Computed values

rutile SnO2(110) hydroxylated to 4.7 terminal OH and 4.7 bridging OH per nm², W atom (in F5W; bonded to 5 F, and to O of the surface) of the adsorbed product of the step O-H* + WF6 → O-WF5* + HF, coverage 0.78 per nm² by r²SCAN ΔSCF on r²SCAN+rVV10 geometries (remark: not checked against measurements; the product may have lower forms; less sure for a transition metal in a compound) -> initial-state term of ΔE_B(W 4f7/2) relative to W attached to 6 F in WF6 gas -1.65 eV